First-principles data

According to PBEsol, rhombohedral FeAlO3 (R32, No. 155) (at 4 GPa) has a lowest Γ-point phonon frequency excluding acoustic modes (imaginary reported as negative) of 216.7 cm⁻¹. According to PBEsol, monoclinic Li2TaNbO6 (C2, No. 5) (+0.5% biaxial strain in the (100) plane) has a V/N of 12.0 Å³ per atom. At the MACE-MPA-0 (machine-learned potential) level, monoclinic Mg2GaAl3O8 (C2/m, No. 12) (-1.6% biaxial strain in the (100) plane) shows a total energy per atom referenced to zero strain of 5.071 meV atom⁻¹ and a half-trace of the in-plane stress tensor (compression negative) of -5.277 GPa. At the optB86b-vdW level, TiTaSi4 (F222) shows a formation enthalpy of -0.51 eV/atom. At the HSE06@PBE level, orthorhombic BaSrZr2O6 (Amm2, No. 38) shows a theoretical E_g (direct) of 5.466 eV. At the PBEsol level, an ultrathin sheet of ordered WS1.5Se0.5 (+0.5% uniaxial strain along a shortest lattice vector) shows a total energy per atom referenced to zero strain of 0.292 meV atom⁻¹ and a uniaxial stress (tension positive) of 0.699 N/m. According to SevenNet-0 (machine-learned potential), MgYAuPb (F-43m) (+1% biaxial strain in the (001) plane) has a lowest Γ-point phonon frequency excluding acoustic modes (imaginary reported as negative) of 47.58 cm⁻¹. According to PBEsol, VMoN2 (P3m1) (-0.5% biaxial strain in the (0001) plane) has a strain component in the direction normal to (0001) of 0.256 %. At the RPBE level, trigonal Cd2Zn2S3Se (P3m1, No. 156) shows an elastic stiffness constant C33 of 97.41 GPa, an elastic stiffness constant C44 of 13.43 GPa, a polycrystalline Poisson's ratio ν (Hill average) of 0.338, an aggregate compressional wave velocity V_P of 4.099 km/s, a S-wave velocity of the polycrystalline material of 2.026 km/s and a Θ_D (elastic) of 231.1 K. According to HSE06@PBE, a sheet of Sn2NBr (+1.6% uniaxial strain in its plane, at right angles to a shortest lattice vector, other dimensions held) has an E_vac − E_CBM of 4.57 eV. According to PBEsol, BaSnHf2O6 (P4/mmm) (at 10 GPa) (remark: doubtful) has an electron band mass of 0.82 m₀. At the PBE level, orthorhombic Cr6Ir7In8Al8 (Fmm2, No. 42) shows a maximum local spin moment of 2.920 Bohr magnetons. At the PBE level, SnGeO4 (I-4m2) (+2.4% uniaxial strain along [001], other dimensions held) shows a total energy per atom referenced to zero strain of 4.296 meV atom⁻¹ and a uniaxial tensile stress (negative in compression) of 4.929 GPa. At the PBE level, cubic NiCu3 (Pm-3m, No. 221) shows a V/N of 11.7 Å³ per atom. At the PET-MAD-S 1.6 (machine-learned potential) level, CdSiBi2 (P3m1) shows a V/N of 34.6 Å³ per atom. At the GFN1-xTB (tight binding) level, trigonal Ga3P2As (P3m1, No. 156) (remark: without LO-TO splitting) shows a top zone-centre optical mode of 327 cm⁻¹. According to PBE+D3(BJ), Mo2SSe2Te (P3m1) (-1.6% biaxial strain in the (0001) plane) (remark: without LO-TO splitting) has a top zone-centre optical mode of 431 cm⁻¹. According to PBE, tetragonal CaTiO3 (P4mm, No. 99) has a density of 3.539 g/cm^3, a mean nearest-neighbour (NN) spacing of 1.962 Å, a lattice parameter a of 3.769 Å, a c of 4.490 Å and a mean distance d_avg of the 12 nearest atoms from the Ca site of 2.811 Å. Experiment gives CaTiO3 (orthorhombic phase II, Pnma) a density of 4.1 g/cm³ (298 K). At the TPSS level, rhombohedral AuAgAl (R3m, No. 160) (+3.6% shear strain between [0001] and [11-20]) shows a theoretical band gap of 0.00 eV. At the PBEsol level, tetragonal CaBSnN (P4/nmm, No. 129) shows a theoretical band gap of 0.00 eV. At the PBE level, K2MgZrO4 (F-43m) shows an electron band mass of 0.50 m₀. At the PBEsol level, tetragonal BaSrTi2O6 (P4/mmm, No. 123) (remark: doubtful) shows a harmonic average of the effective mass of holes over crystal directions of 1.110 m₀. According to PBEsol, tetragonal CoRh (P4/mmm, No. 123) (at 6 GPa) has an electronic density of states near the Fermi level (within about 0.2 eV) of 1.232 states/eV per atom, a DOS spin polarization near E_F of -27.27 % and a maximum local spin moment of 1.760 Bohr magnetons. According to AM05, Hf (Fm-3m) has a theoretical band gap of 0.00 eV. Measurements on Hf (hcp, P63/mmc) find a band gap of 0 eV (a metal, no gap).